Simulation summary

Crystal; Case; Functional; Remark; Minimum recoil kinetic energy needed to escape the surface [eV]; Recoil threshold energy normalised by the frozen-atom removal energy
HCl-modified (6.9 nm⁻²) reconstructed a-InGaZnO₄ surface with OH; recoil ejection of ZnCl2 from the surface, kick along the outward normal to the group ZnCl2 as a whole, which has 2 Zn-Cl bonds to the surface and whose Zn lies 2.13 Å below the highest atom, 1.16 nm² cell at 0 K; r²SCAN molecular dynamics; "not checked against measurements; may be off, as the trajectory didn't conserve energy well; a learned potential made the glass; the threshold for a recoil of one of its atoms alone could be quite different"; 2.77; 0.87